PdPtSe4 in P21/c
functional: DFT-PBE
remark: doubtful: it includes the strain energy of another functional's geometry
ΔE_mix vs. Pa-3 PdSe2 and Pa-3 PtSe2: 3.712 meV/atom